Simulation summary

Q: What does r²SCAN+rVV10 give for bis(ethylcyclopentadienyl)ruthenium adsorbed on a full inhibitor layer of 1,2-ethanedithiol (bound by ethanedithiol → C2H5S2* + ½ H2; 3.2 per nm²), less one molecule per cell, on bare Ru(0001) (1.57 nm² cell)?
A: The shortest distance from the molecule's H to the surface's Ru is 2.97 Å, the height of the precursor's Ru above the undisturbed layer's top heavy atom is 1.4 Å and the net Bader charge of the adsorbed molecule is -0.09 e.